Computed values

CuF6Ge [P-1], -1.5% biaxial strain in the (001) plane, other dimensions held | PBEsol | largest on-site spin moment 0.749 μB | E_strained − E_unstrained 1.006 meV per atom | mean biaxial stress (tension positive) -0.925 GPa